Computed values

Crystal, Symmetry, Case, Functional, Remark, Result
TiFeSi, "P-62m, no. 189", "Al dopant on a Si site (next to 3 Fe and 6 Ti), 1 out of 9", r2SCAN meta-GGA, -, net spin moment of the cell 7.606 μB; largest spin moment on one atom 1.375 μB
beta-LiPb, Pm-3m, "Ag substituting for Pb, 1 in 16", HSE06 hybrid DFT, doubtful, substitution energy 0.24 eV
Ta7VC8, "P-1, no. 2", "neutral vacant C site (site 3 of 4), 32-atom supercell", r2SCAN meta-GGA, -, density of states within about 0.4 eV of the Fermi level 0.348 states/eV per atom
MoVS3Se, "P1, no. 1", "Ta dopant on a Mo site (next to 4 S and 2 Se), 1 out of 4", rVV10, -, density of states within about 0.4 eV of the Fermi level 0.619 states/eV per atom; spin polarisation near the Fermi level -1.72 %; net spin moment of the cell 1.13 μB; largest spin moment on one atom 0.372 μB
AuAlS2 (010), "P2/c, no. 13", 14.1 Å thick, r2SCAN meta-GGA, -, electron affinity 3.73 eV
Cr4GeC2P, P-6m2, -, PBEsol+DMFT, -, largest lasting moment of a d shell in the paramagnet 0.838 μB; largest instantaneous moment of a d shell 2.112 μB
HfPtGe, "Pnma, no. 62", "Si dopant on a Ge site, 1 out of 8", DFT (PBEsol), -, substitution energy -0.65 eV
Ti3WAl2C2, "P3m1, no. 156", "neutral antisite Al on the C sublattice (next to 6 Ti), relative to the pure elements, supercell of 32 atoms", PET-OMAD-S (machine-learned potential), -, defect formation energy 6.19 eV
Cr, "Pm-3n, no. 223", "substitutional Si (14-fold site), 1 out of 32", r2SCAN meta-GGA, -, lattice constant a 4.509 Å; mean distance from the doped site to its 14 nearest neighbours 2.621 Å; change in volume per atom -0.001 %
MgNi4As2 (001), "P42/mnm, no. 136", 7.3 Å thick, r2SCAN meta-GGA, -, work function 4.72 eV
Rb2PdHg2Cl8, "C2/m, no. 12", "F dopant on a Cl site (1-fold site), 1 out of 16", r2SCAN meta-GGA, -, substitution energy -1.00 eV
Ta5GaB2, "Fmmm, no. 69", "neutral antisite Ga on the Ta sublattice (14-fold site), relative to the pure elements, supercell of 32 atoms", PET-MAD-S 1.6 (machine-learned potential), -, defect formation energy 1.43 eV
YRh2PdGa4, R-3m, "neutral Ga vacancy (10-fold site), 32-atom cell, from the pure elements", r2SCAN meta-GGA, doubtful, defect formation energy 1.35 eV
ZnSnBi2 (110), "I-42d, no. 122", 4.6 Å thick, HSE12s, -, electron affinity 4.08 eV
NbWTi2C4, "R-3m, no. 166", "neutral vacant W site, relative to the pure elements, supercell of 32 atoms", MACE-MPA-0 (machine-learned potential), -, defect formation energy 4.12 eV
Zn2SnSiO6, "C2, no. 5", -, r2SCAN meta-GGA, -, lattice constant a 10.11 Å; lattice constant b 9.725 Å; lattice constant c 5.563 Å